DFT results

Crystal & Symmetry & Method & Volume [Å^3/atom] \\
\hline
orthorhombic Au2Rh2Y5 & Cmce, #64 & DFT (r2SCAN) & 23.7 \\